Simulation summary

1. YScGaN3 (space group Cm), -3% biaxial strain in the (001) plane, other dimensions held: PBEsol mean distance to the nearest neighbour 2.125 Å, shortest distance from Ga to its first shell of neighbours 2.011 Å, longest distance from Ga to its first shell of neighbours 2.313 Å
2. MoSeTe, two-dimensional structure, both in-plane lattice constants changed by -1.2%: PBEsol mean distance to the nearest neighbour 2.579 Å, height between the outermost atoms 3.505 Å, shortest distance from Se to its first shell of neighbours 2.522 Å, longest distance from Se to its first shell of neighbours 2.522 Å
3. TaPtS4 (space group P2/m), on the lattice of TaPtSe4: PBE+D3(BJ) mean distance to the nearest neighbour 2.453 Å, mean distance from the S site to its 3 nearest neighbours 2.473 Å
4. ordered MgSn0.5Ge0.5O3 (space group R3, No. 146), +6.75% [1-100]/[0001] shear strain: LDA mean distance to the nearest neighbour 1.930 Å, shortest distance from O to its first shell of neighbours 1.850 Å, longest distance from O to its first shell of neighbours 2.321 Å
5. In2GaAlAs4 (space group Pm), +2% biaxial strain in the (001) plane, other dimensions held: PBE mean distance to the nearest neighbour 2.571 Å, shortest distance from Ga to its first shell of neighbours 2.545 Å, longest distance from Ga to its first shell of neighbours 2.595 Å
6. NaAuB2Te4 (space group I422, No. 97), same cell size and shape as NaAgB2Te4: PBEsol mean distance to the nearest neighbour 2.461 Å, mean distance from the Au site to its 10 nearest neighbours 3.218 Å
7. 4H-SiC, uniaxially strained by -3% along [0001], zero transverse strain: PBEsol mean distance to the nearest neighbour 1.854 Å, shortest distance from Si to its first shell of neighbours 1.852 Å, longest distance from Si to its first shell of neighbours 1.874 Å
8. Sn3SeTe2 (space group I4/mmm), +1.8% shear strain between [001] and [100]: PBEsol mean distance to the nearest neighbour 3.027 Å, shortest distance from Se to its first shell of neighbours 2.959 Å, longest distance from Se to its first shell of neighbours 3.094 Å
9. Li2AlGa2As (lithium aluminum gallium arsenide) (space group P3m1, No. 156), under biaxial strain of +3% in the (10-10) plane, other dimensions fixed: PBEsol mean distance to the nearest neighbour 2.682 Å, shortest distance from Li to its first shell of neighbours 2.789 Å, longest distance from Li to its first shell of neighbours 3.162 Å
10. Sr2MgOsO6 (strontium magnesium osmium oxide) (space group Fm-3m, No. 225), +4.5% [110]/[001] shear strain: PBEsol mean distance to the nearest neighbour 2.089 Å, shortest distance from Mg to its first shell of neighbours 2.015 Å, longest distance from Mg to its first shell of neighbours 2.016 Å
11. ordered In0.125Ga0.875Se0.5S0.5 (space group Cm, No. 8), uniaxially strained by +2% along [010], zero transverse strain: PBE+D3(BJ) mean distance to the nearest neighbour 2.415 Å, shortest distance from Se to its first shell of neighbours 2.447 Å, longest distance from Se to its first shell of neighbours 2.617 Å
12. CuTeMoO6, sheet: r²SCAN mean distance to the nearest neighbour 1.849 Å, height between the outermost atoms 7.591 Å, lattice constant a 5.145 Å, mean distance from the Cu site to its 4 nearest neighbours 2.039 Å